DFT results

Calculations on UZrB24 in R-3m, no. 166 with DFT-PBEsol yield a Hubbard-I promotion energy of an f electron into empty conduction states of 3.2 eV.
With DFT-PBEsol, we obtain for PrAlH6 in R-3m a Hubbard-I promotion energy of an f electron into empty conduction states of 4.6 eV.
With DFT-PBEsol, we obtain for Tm2TeS2 in Immm, no. 71 a Hubbard-I promotion energy of an f electron into empty conduction states of 6.0 eV.
With DFT-PBEsol, we obtain for NpPd5Al2 in I4/mmm, no. 139 a Hubbard-I promotion energy of an f electron into empty conduction states of 0.6 eV.
With DFT-PBEsol, we obtain for Ca2NdMg4Ge4 in Immm, no. 71 a Hubbard-I promotion energy of an f electron into empty conduction states of 5.4 eV.
Calculations on UAu2In in Fm-3m with DFT-PBEsol yield a Hubbard-I promotion energy of an f electron into empty conduction states of 0.1 eV.
Calculations on PuAl4 in Imma with DFT-PBEsol yield a Hubbard-I promotion energy of an f electron into empty conduction states of 1.3 eV.
Calculations on EuMg2N2 in P-3m1 with DFT-PBEsol yield a Hubbard-I promotion energy of an f electron into empty conduction states of 0.6 eV.
Calculations on CeNiSi in I41md, no. 109 with DFT-PBEsol yield a Hubbard-I promotion energy of an f electron into empty conduction states of 1.0 eV.
With DFT-PBEsol, we obtain for CeCuAs2 in P4/nmm, no. 129 a Hubbard-I promotion energy of an f electron into empty conduction states of 1.9 eV.
With DFT-PBEsol, we obtain for CeNiBC in P4/nmm a Hubbard-I promotion energy of an f electron into empty conduction states of 0.5 eV.